Formula, Case, Theory, Remark, Result
amorphous InGaZnO4 of low density (5.53 g/cm³), nearest metal to an H on metal at interstitial H (charge -1), HSE06 ΔSCF on r2SCAN geometries, "not checked against measurements; a learned potential made the glass; without the cell's charged background, about 0.2 eV higher per unit of positive charge; some sites include a lasting rearrangement of the glass; most sites probably have a lower form", "mean In 3d core-level binding-energy shift over 9 In sites (relative to the In mean in the defect-free film) -0.25 eV; In 3d BE shift vs. the defect-free film's In mean (lowest of 9 In sites) -0.73 eV; Eb(In 3d, highest of 9 In sites) − Eb(In 3d, defect-free film mean) 0.00 eV; ΔBE(In 3d) vs. the defect-free film's In mean, avg. of the 5 sites bonded to 4 O + 1 H -0.23 eV; ΔBE(In 3d) vs. the defect-free film's In mean, avg. of the 4 sites bonded to 5 O + 1 H -0.28 eV; mean Zn 2p core-level binding-energy shift over 15 Zn sites (relative to the Zn mean in the defect-free film) -0.10 eV"
c-indium sesquioxide, "C_{O}-Hᵢ pair, charge -1, atom: In with 1 C at 2.15 Å and 5 O at 2.20 to 2.28 Å, 2.2 Å from the defect", PBEsol ΔSCF on r2SCAN geometries, "such values missed their lab check, which had only other elements", In 3d binding energy shift with respect to the corresponding site in the pristine bulk -0.68 eV; In 3d BE shift referenced to the mean over In sites in the pristine host -0.67 eV